First-principles data

Calculations on Ga2At3 (I41/amd) (+1.5% biaxial strain in the (110) plane, other dimensions held) with PBEsol (remark: without LO-TO splitting) yield an ω_max(Γ) of 116 cm^-1.
Calculations on Hg4SnSe3Te2 (R3m) with PBEsol (remark: without LO-TO splitting) yield an ω_max(Γ) of 152 cm^-1.